Calculated properties

With r²SCAN+rVV10//rev-vdW-DF2, we obtain for the reaction TiBr4* + Al* → TiBr3* + AlBr* on Al-terminated Al3Ti(110) (remark: this method puts whole depositions too far uphill; may include the slab's own magnetism; the program warned about an electronic state) a reaction energy (each species adsorbed separately) of -0.15 eV. With a mean-field microkinetic model on rev-vdW-DF2 (worse than guessing on published processes), we obtain for thermal ALD of TiAl on Al-terminated γ-TiAl(110) from Ti(CH3)Cl3, then AlH3(N(CH3)3) (doses: 10 Pa for 2 s then 100 Pa for 10 s, with 5 s purges) (remark: this model missed its lab check; growth from the precursor alone may be false; the model has no sink for the precursor's carbon, so any that stays limits growth; some by-products' volatility is assumed; saturation is unsure, as dense layers rebuild the surface; no growth of TiAl, with solid TiC favoured; that may be false, as this functional puts deposition too far uphill; not yet steady) a net Al growth per cycle (100 °C) of 0.0080 atoms/nm² and a net Ti growth per cycle (100 °C) of 0.0058 atoms/nm². Calculations on an isolated pair of neutral Ca and As atoms (lowest electronic state found, positive if the As end is positive) with scalar-relativistic r²SCAN yield a dipole moment (1.8 Å apart) of -5.09 D, a dipole moment (2 Å apart) of -7.30 D, a dipole moment (2.2 Å apart) of -8.81 D and a dipole moment (2.4 Å apart) of -6.99 D. Calculations on the electron-induced dipolar dissociation of gaseous TiCl(OH)₃ into Cl⁻ and Ti(OH)₃⁺ with r²SCAN-D4//ωB97X-D3(BJ) (remark: not checked against measurements) yield a thermochemical threshold energy at 0 K of 8.06 eV. With r²SCAN+rVV10, we obtain for monoclinic HfO₂(1̄11) bearing 2.3 terminal and 2.3 bridging OH groups per nm², after uptake of 0.8 HCl per nm² (1.31 nm² surface cell) a mean Bader charge before the modification (surface O bonded to 1 H of the added atoms) of -1.25 e and a mean Bader charge after the modification (surface O bonded to 1 H of the added atoms) of -1.24 e. With r²SCAN+rVV10//rev-vdW-DF2, we obtain for the reaction MoH* + H* → Mo* + H2* on Mo/N-terminated β-Mo2N(001) (remark: this method puts whole depositions too far uphill) a reaction energy (each species adsorbed separately) of 0.60 eV. With LAK on r²SCAN geometries, we obtain for a Zn atom (bonded to 5 O at 1.92 to 2.27 Å) in amorphous phase of In-Ga-Zn-O with 1:1:4 cation stoichiometry (no defects, quench #3) (remark: such values missed their lab check; a learned potential made the glass) a quadrupole coupling C_Q of ⁶⁷Zn of -16.9 MHz. Calculations on the gas-phase reaction MoCl4(OiPr) → MoCl3(OiPr) + Cl with PBE0-D3(BJ) yield a Mo-Cl distance to the leaving ligand in the reactant of 2.324 Å, a total Wiberg-Mayer bond order to the leaving ligand of 0.78, a relaxed force constant of the bond that breaks of 182 N/m, a Bader charge on the leaving ligand in the reactant of -0.52 e and an electronic dissociation energy to unrelaxed fragments of 307 kJ/mol.